Relaxed structures from a DFT study of interstitial Ca at the 90° Shockley partial in Si (Fd-3m)

They can include metastable forms and reference structures, such as a clean host or a free molecule. Learned potentials proposed many of the starting structures, and made any amorphous part.

The defect in the dipole's cell (CaSi576, charge +1, net moment 1 μB), relaxed in r2SCAN:
577
Lattice="18.8433 -18.9121 -0.0004 21.0148 18.9121 -0.0003 0 0 15.3992" pbc="T T T"
Si 16.454 -13.002 0.031
Si 23.095 -12.975 0.04
Si 18.67 -12.207 0.03
Si 25.268 -12.131 0.039
Si 11.927 -9.861 0.021
Si 7.48 -6.651 0.041
Si 9.71 -5.789 0.038
Si 35.912 0.383 0.048
Si 30.66 3.421 0.021
Si 30.689 5.826 0.013
Si 32.936 6.648 0.025
Si 26.252 9.068 0
Si 28.492 9.863 0.024
Si 15.202 12.156 0.042
Si 21.772 12.206 0.025
Si 17.394 12.939 0.008
Si 23.983 13.002 0.036
Si 17.335 15.272 0.024
Si 21.018 -16.145 0.081
Si 16.557 -15.361 0.069
Si 9.701 -3.372 0.06
Si 5.086 -2.743 0.093
Si 38.115 -0.404 0.079
Si 35.365 2.714 0.073
Si 8.645 2.906 0.125
Si 4.35 3.581 0.09
Si 23.894 15.361 0.07
Si 19.486 16.141 0.056
Si 32.093 -2.969 0.187
Si 4.755 -0.387 0.241
Si 2.502 0.41 0.16
Si 9.092 0.627 0.521
Si 32.734 -0.636 0.775
Si 11.356 0.633 1.423
Si 15.728 -0.398 1.699
Si 19.885 -3.553 1.844
Si 13.148 -3.477 1.822
Si 26.478 -3.527 1.849
Si 15.445 -2.745 1.825
Si 22.117 -2.74 1.847
Si 22.344 -0.387 1.8
Si 28.811 -0.356 1.816
Si 17.985 0.392 1.772
Si 24.58 0.427 1.783
Si 18.269 2.74 1.829
Si 11.771 2.915 1.785
Si 20.503 3.548 1.846
Si 13.984 3.6 1.809
Si 15.274 -12.266 1.945
Si 15.271 -9.879 1.918
Si 21.956 -9.834 1.919
Si 28.526 -9.785 1.879
Si 17.507 -9.081 1.913
Si 10.813 -9.031 1.947
Si 24.155 -9.015 1.916
Si 30.756 -6.772 1.889
Si 17.546 -6.712 1.878
Si 24.182 -6.667 1.884
Si 13.085 -5.859 1.874
Si 19.78 -5.914 1.877
Si 26.394 -5.877 1.876
Si 28.698 -2.755 1.874
Si 34.82 -0.61 1.854
Si 24.928 2.768 1.855
Si 27.221 3.52 1.871
Si 34.047 5.805 1.95
Si 14.05 5.939 1.851
Si 20.624 5.905 1.878
Si 27.313 5.892 1.899
Si 16.259 6.696 1.874
Si 22.854 6.705 1.889
Si 9.687 6.81 1.866
Si 16.292 9.037 1.915
Si 29.605 9.04 1.95
Si 22.9 9.066 1.919
Si 11.908 9.82 1.875
Si 18.49 9.835 1.918
Si 25.13 9.855 1.929
Si 17.703 -16.152 1.994
Si 19.899 -15.348 1.998
Si 19.791 -12.992 1.958
Si 21.989 -12.189 1.958
Si 10.829 -6.625 1.951
Si 32.959 -6.045 2.005
Si 6.327 -5.882 1.972
Si 6.259 -3.51 2.006
Si 35.146 -2.921 1.99
Si 8.477 -2.646 2.02
Si 31.719 2.654 2.01
Si 5.443 2.775 2.025
Si 34.069 3.388 1.971
Si 7.569 3.671 2.037
Si 7.51 6.004 1.969
Si 29.579 6.637 1.952
Si 18.471 12.185 1.953
Si 25.116 12.224 1.957
Si 20.663 12.991 1.957
Si 20.571 15.345 1.99
Si 22.76 16.152 2.002
Si 1.44 -0.401 2.083
Si 39.049 0.403 2.058
Si 32.984 -3.732 2.157
Si 5.819 0.428 2.19
Si 31.136 0.345 2.251
Si 8.095 -0.307 2.38
Si 12.367 -0.303 3.418
Si 14.656 0.406 3.598
Si 12.028 -2.647 3.738
Si 19.048 -0.404 3.709
Si 25.567 -0.387 3.728
Si 21.291 0.41 3.732
Si 27.772 0.414 3.725
Si 14.986 2.75 3.727
Si 10.771 3.766 3.736
Si 18.629 -9.858 3.84
Si 25.229 -9.814 3.845
Si 14.163 -9.063 3.838
Si 20.846 -9.058 3.838
Si 27.425 -9.037 3.805
Si 14.195 -6.679 3.802
Si 20.877 -6.699 3.805
Si 27.429 -6.716 3.798
Si 29.647 -6.034 3.794
Si 16.448 -5.911 3.797
Si 23.091 -5.891 3.805
Si 29.667 -3.725 3.785
Si 16.544 -3.547 3.757
Si 23.187 -3.538 3.772
Si 18.803 -2.758 3.765
Si 25.407 -2.742 3.772
Si 28.3 2.728 3.83
Si 21.581 2.759 3.772
Si 17.208 3.535 3.757
Si 23.837 3.561 3.787
Si 17.32 5.89 3.796
Si 23.956 5.922 3.813
Si 10.778 6.071 3.779
Si 12.995 6.747 3.78
Si 19.535 6.691 3.806
Si 26.206 6.698 3.829
Si 19.58 9.046 3.84
Si 13.004 9.068 3.805
Si 21.791 9.848 3.848
Si 21.014 -16.151 3.929
Si 16.52 -15.381 3.895
Si 16.434 -13.017 3.872
Si 23.086 -12.986 3.888
Si 18.655 -12.219 3.872
Si 25.257 -12.148 3.887
Si 11.925 -9.866 3.866
Si 7.482 -6.653 3.892
Si 9.712 -5.79 3.888
Si 9.704 -3.373 3.909
Si 5.086 -2.745 3.942
Si 37.879 -0.417 3.928
Si 35.553 0.347 3.918
Si 35.307 2.715 3.892
Si 4.345 3.574 3.938
Si 30.682 5.827 3.908
Si 32.932 6.64 3.878
Si 26.251 9.073 3.853
Si 15.214 9.804 3.856
Si 28.494 9.862 3.878
Si 15.201 12.127 3.922
Si 21.771 12.207 3.88
Si 17.374 12.956 3.894
Si 23.983 13.001 3.887
Si 23.892 15.359 3.922
Si 19.467 16.152 3.924
Si 31.792 -2.861 4.007
Si 2.506 0.407 4.009
Si 8.646 2.905 3.974
Si 30.642 3.427 3.956
Si 17.321 15.299 3.964
Si 4.759 -0.389 4.091
Si 31.169 -0.615 4.427
Si 9.096 0.627 4.37
Si 11.358 0.633 5.273
Si 28.964 -0.635 5.41
Si 15.724 -0.398 5.55
Si 17.978 0.391 5.624
Si 11.77 2.916 5.636
Si 28.522 -9.786 5.727
Si 30.741 -6.774 5.731
Si 17.556 -6.7 5.727
Si 24.154 -6.701 5.734
Si 13.087 -5.861 5.723
Si 19.788 -5.907 5.727
Si 26.358 -5.934 5.721
Si 26.406 -3.602 5.702
Si 13.149 -3.478 5.672
Si 19.891 -3.548 5.694
Si 28.613 -2.922 5.688
Si 15.446 -2.746 5.676
Si 22.125 -2.739 5.698
Si 22.338 -0.386 5.668
Si 24.568 0.428 5.667
Si 18.268 2.739 5.68
Si 24.922 2.77 5.718
Si 20.501 3.549 5.699
Si 13.983 3.6 5.66
Si 14.048 5.939 5.702
Si 20.623 5.905 5.729
Si 16.259 6.69 5.729
Si 22.853 6.706 5.741
Si 9.686 6.809 5.716
Si 11.905 9.821 5.728
Si 17.678 -16.154 5.826
Si 19.88 -15.357 5.837
Si 13.085 -13.029 5.805
Si 19.777 -13.001 5.803
Si 15.312 -12.221 5.795
Si 21.977 -12.203 5.804
Si 15.291 -9.849 5.767
Si 21.941 -9.85 5.768
Si 17.523 -9.063 5.761
Si 10.815 -9.034 5.796
Si 24.136 -9.041 5.765
Si 10.832 -6.627 5.8
Si 32.924 -5.982 5.823
Si 6.33 -5.884 5.822
Si 27.209 3.539 5.752
Si 34.167 3.51 5.827
Si 27.31 5.905 5.762
Si 7.509 6.002 5.818
Si 29.575 6.651 5.826
Si 16.292 9.029 5.775
Si 29.604 9.047 5.81
Si 22.901 9.066 5.77
Si 18.489 9.833 5.772
Si 25.13 9.859 5.78
Si 18.468 12.181 5.812
Si 25.118 12.226 5.807
Si 20.657 12.999 5.806
Si 20.57 15.356 5.846
Si 32.872 -3.649 5.908
Si 6.263 -3.511 5.854
Si 35.005 -2.776 5.851
Si 8.48 -2.646 5.869
Si 1.397 -0.402 5.896
Si 34.587 -0.435 5.933
Si 38.982 0.396 5.853
Si 31.935 2.677 5.87
Si 5.444 2.774 5.872
Si 7.569 3.671 5.886
Si 22.76 16.155 5.851
Si 5.826 0.429 6.035
Si 8.1 -0.308 6.229
Si 32.316 0.344 6.202
Si 12.368 -0.304 7.269
Si 28.007 0.324 7.378
Si 25.715 -0.39 7.521
Si 14.655 0.406 7.45
Si 27.429 -6.72 7.649
Si 29.649 -6.038 7.649
Si 16.452 -5.908 7.647
Si 29.66 -3.733 7.629
Si 16.547 -3.545 7.608
Si 23.193 -3.531 7.628
Si 18.806 -2.757 7.617
Si 25.413 -2.736 7.619
Si 12.029 -2.648 7.588
Si 19.039 -0.404 7.563
Si 21.276 0.411 7.586
Si 28.376 2.672 7.626
Si 14.984 2.751 7.578
Si 21.578 2.759 7.626
Si 17.207 3.531 7.608
Si 23.833 3.565 7.642
Si 10.771 3.768 7.586
Si 17.321 5.883 7.647
Si 10.778 6.073 7.63
Si 12.996 6.75 7.631
Si 16.456 -12.994 7.725
Si 23.082 -12.988 7.736
Si 18.671 -12.205 7.724
Si 25.255 -12.151 7.736
Si 11.931 -9.856 7.72
Si 18.638 -9.845 7.692
Si 25.226 -9.817 7.695
Si 14.17 -9.056 7.689
Si 20.852 -9.05 7.689
Si 27.424 -9.04 7.657
Si 14.198 -6.674 7.654
Si 20.882 -6.692 7.657
Si 7.483 -6.649 7.745
Si 23.096 -5.886 7.656
Si 9.714 -5.79 7.737
Si 30.711 5.799 7.746
Si 23.954 5.924 7.666
Si 19.534 6.689 7.657
Si 26.203 6.709 7.682
Si 32.947 6.656 7.731
Si 19.582 9.043 7.689
Si 13.003 9.071 7.655
Si 26.251 9.081 7.706
Si 15.203 9.835 7.693
Si 21.791 9.85 7.696
Si 28.494 9.867 7.734
Si 15.179 12.171 7.74
Si 21.774 12.209 7.723
Si 17.357 12.991 7.726
Si 23.984 13.005 7.733
Si 21.006 -16.15 7.769
Si 16.556 -15.354 7.752
Si 9.706 -3.373 7.758
Si 31.793 -2.87 7.842
Si 5.09 -2.741 7.787
Si 37.963 -0.398 7.804
Si 2.49 0.406 7.825
Si 35.707 0.4 7.809
Si 35.358 2.754 7.757
Si 8.646 2.906 7.824
Si 30.716 3.382 7.774
Si 4.339 3.572 7.783
Si 17.268 15.343 7.764
Si 23.899 15.364 7.766
Si 19.442 16.158 7.765
Si 4.749 -0.387 7.921
Si 31.35 -0.586 8.234
Si 9.099 0.629 8.219
Si 11.359 0.635 9.123
Si 29.084 -0.59 9.2
Si 15.723 -0.398 9.404
Si 24.623 0.415 9.449
Si 26.444 -3.571 9.546
Si 13.148 -3.477 9.523
Si 19.897 -3.545 9.548
Si 28.658 -2.871 9.529
Si 15.446 -2.746 9.526
Si 22.132 -2.736 9.55
Si 22.373 -0.385 9.49
Si 17.978 0.391 9.481
Si 18.266 2.738 9.532
Si 24.951 2.76 9.55
Si 11.77 2.918 9.486
Si 20.497 3.547 9.549
Si 27.251 3.515 9.547
Si 13.982 3.604 9.511
Si 15.324 -12.211 9.647
Si 15.297 -9.841 9.619
Si 21.951 -9.839 9.619
Si 28.523 -9.785 9.579
Si 17.529 -9.057 9.613
Si 10.818 -9.03 9.648
Si 24.147 -9.028 9.616
Si 30.747 -6.772 9.582
Si 17.56 -6.695 9.578
Si 24.17 -6.685 9.585
Si 13.088 -5.859 9.575
Si 19.793 -5.903 9.579
Si 26.376 -5.909 9.571
Si 14.047 5.944 9.554
Si 20.622 5.903 9.578
Si 27.326 5.888 9.589
Si 16.257 6.697 9.571
Si 22.849 6.708 9.59
Si 9.685 6.81 9.567
Si 16.29 9.038 9.605
Si 22.901 9.068 9.618
Si 11.907 9.823 9.581
Si 18.487 9.841 9.61
Si 25.128 9.864 9.63
Si 18.467 12.192 9.635
Si 20.661 12.998 9.648
Si 17.707 -16.14 9.682
Si 19.901 -15.344 9.691
Si 13.097 -13.018 9.658
Si 19.792 -12.989 9.655
Si 21.989 -12.192 9.656
Si 10.832 -6.624 9.652
Si 32.93 -5.975 9.672
Si 6.328 -5.876 9.67
Si 32.883 -3.644 9.747
Si 6.263 -3.505 9.702
Si 35.02 -2.767 9.694
Si 8.481 -2.645 9.717
Si 1.454 -0.396 9.748
Si 39.074 0.417 9.703
Si 31.975 2.653 9.72
Si 5.438 2.775 9.72
Si 34.19 3.524 9.68
Si 7.565 3.671 9.735
Si 7.507 6.003 9.668
Si 29.594 6.628 9.662
Si 29.612 9.035 9.656
Si 25.118 12.23 9.655
Si 20.573 15.352 9.674
Si 22.763 16.155 9.691
Si 34.684 -0.415 9.77
Si 5.819 0.429 9.873
Si 8.095 -0.306 10.071
Si 32.429 0.329 10.076
Si 12.364 -0.303 11.12
Si 27.938 0.403 11.056
Si 14.652 0.406 11.3
Si 12.027 -2.647 11.438
Si 19.062 -0.404 11.408
Si 25.692 -0.381 11.353
Si 21.312 0.409 11.422
Si 14.984 2.75 11.427
Si 10.769 3.768 11.437
Si 18.645 -9.838 11.543
Si 25.233 -9.809 11.546
Si 14.171 -9.054 11.541
Si 20.86 -9.044 11.541
Si 27.429 -9.029 11.507
Si 14.199 -6.673 11.505
Si 20.89 -6.687 11.508
Si 27.438 -6.706 11.499
Si 29.657 -6.02 11.498
Si 16.452 -5.906 11.498
Si 23.105 -5.88 11.507
Si 29.685 -3.71 11.47
Si 16.548 -3.543 11.458
Si 23.211 -3.524 11.479
Si 18.808 -2.755 11.466
Si 25.437 -2.729 11.468
Si 28.379 2.705 11.465
Si 21.586 2.758 11.467
Si 17.205 3.537 11.457
Si 23.842 3.556 11.472
Si 17.318 5.892 11.494
Si 23.958 5.918 11.507
Si 10.777 6.075 11.481
Si 19.534 6.69 11.502
Si 26.207 6.696 11.513
Si 12.994 6.755 11.485
Si 19.581 9.043 11.528
Si 13.004 9.079 11.509
Si 26.252 9.073 11.547
Si 15.212 9.821 11.535
Si 21.791 9.85 11.544
Si 21.015 -16.145 11.626
Si 16.577 -15.342 11.607
Si 16.468 -12.984 11.576
Si 23.088 -12.981 11.589
Si 18.681 -12.197 11.576
Si 25.26 -12.144 11.588
Si 11.932 -9.856 11.572
Si 7.48 -6.647 11.589
Si 9.712 -5.788 11.588
Si 9.703 -3.371 11.609
Si 5.09 -2.741 11.637
Si 38.055 -0.396 11.634
Si 35.836 0.422 11.601
Si 35.384 2.763 11.605
Si 30.738 3.359 11.617
Si 4.346 3.578 11.637
Si 30.72 5.786 11.596
Si 32.953 6.656 11.582
Si 28.492 9.869 11.572
Si 15.203 12.149 11.568
Si 21.774 12.207 11.569
Si 17.378 12.976 11.564
Si 23.985 13.004 11.583
Si 17.311 15.325 11.581
Si 23.898 15.362 11.613
Si 19.476 16.153 11.602
Si 31.818 -2.853 11.691
Si 2.527 0.414 11.681
Si 8.643 2.908 11.674
Si 4.77 -0.384 11.776
Si 31.36 -0.565 12.064
Si 9.087 0.628 12.069
Si 28.891 -0.512 12.895
Si 11.351 0.633 12.973
Si 15.728 -0.398 13.248
Si 22.385 -0.381 13.346
Si 17.985 0.392 13.32
Si 24.639 0.421 13.309
Si 11.768 2.915 13.335
Si 28.528 -9.775 13.429
Si 17.561 -6.693 13.428
Si 24.174 -6.679 13.438
Si 30.761 -6.745 13.43
Si 13.086 -5.859 13.425
Si 19.794 -5.901 13.428
Si 26.383 -5.901 13.424
Si 26.453 -3.563 13.413
Si 13.148 -3.477 13.372
Si 19.899 -3.543 13.395
Si 28.665 -2.841 13.362
Si 15.444 -2.745 13.375
Si 22.135 -2.732 13.396
Si 18.27 2.741 13.377
Si 24.935 2.766 13.395
Si 20.504 3.549 13.394
Si 27.223 3.518 13.379
Si 13.981 3.6 13.359
Si 14.049 5.939 13.401
Si 20.624 5.906 13.425
Si 27.316 5.891 13.432
Si 16.256 6.698 13.424
Si 22.854 6.704 13.435
Si 9.689 6.818 13.419
Si 11.908 9.841 13.437
Si 17.708 -16.142 13.541
Si 19.903 -15.342 13.548
Si 13.105 -13.016 13.509
Si 19.793 -12.988 13.509
Si 15.329 -12.209 13.499
Si 21.991 -12.189 13.509
Si 15.299 -9.84 13.47
Si 21.954 -9.835 13.472
Si 17.53 -9.056 13.464
Si 10.814 -9.031 13.497
Si 24.151 -9.022 13.468
Si 10.83 -6.624 13.501
Si 32.967 -6.014 13.504
Si 6.327 -5.88 13.52
Si 32.962 -3.694 13.544
Si 35.089 -2.804 13.515
Si 34.885 -0.439 13.529
Si 34.214 3.525 13.537
Si 7.511 6.008 13.52
Si 29.576 6.648 13.486
Si 16.291 9.04 13.46
Si 29.604 9.047 13.494
Si 22.901 9.065 13.466
Si 18.494 9.827 13.456
Si 25.13 9.856 13.477
Si 18.479 12.171 13.476
Si 25.116 12.225 13.505
Si 20.668 12.991 13.498
Si 20.583 15.345 13.523
Si 22.771 16.154 13.542
Si 6.258 -3.508 13.554
Si 8.476 -2.645 13.569
Si 1.485 -0.394 13.599
Si 39.12 0.421 13.55
Si 32 2.66 13.585
Si 5.443 2.778 13.574
Si 7.569 3.675 13.587
Si 5.816 0.43 13.738
Si 32.704 0.359 13.845
Si 8.092 -0.306 13.929
Ca 30.378 -0.847 14.983
Si 12.366 -0.303 14.968
Si 14.656 0.406 15.147
Si 27.87 0.414 15.117
Si 16.449 -5.91 15.347
Si 16.545 -3.546 15.306
Si 23.195 -3.529 15.328
Si 18.804 -2.756 15.313
Si 25.418 -2.733 15.325
Si 12.026 -2.647 15.288
Si 19.054 -0.404 15.253
Si 25.647 -0.385 15.255
Si 21.299 0.41 15.267
Si 14.986 2.75 15.276
Si 28.32 2.733 15.314
Si 21.584 2.76 15.318
Si 17.208 3.535 15.305
Si 23.839 3.559 15.326
Si 10.771 3.766 15.286
Si 17.321 5.89 15.343
Si 10.779 6.072 15.329
Si 12.998 6.748 15.33
Si 18.637 -9.847 15.394
Si 25.248 -9.79 15.396
Si 14.165 -9.06 15.39
Si 20.853 -9.049 15.391
Si 27.451 -9.001 15.359
Si 14.196 -6.677 15.354
Si 20.883 -6.692 15.358
Si 27.466 -6.664 15.353
Si 29.7 -5.963 15.357
Si 23.098 -5.882 15.357
Si 29.775 -3.621 15.372
Si 23.956 5.919 15.358
Si 19.535 6.692 15.354
Si 26.208 6.691 15.368
Si 19.58 9.047 15.385
Si 13.008 9.07 15.353
Si 15.212 9.824 15.394
Si 21.792 9.848 15.395
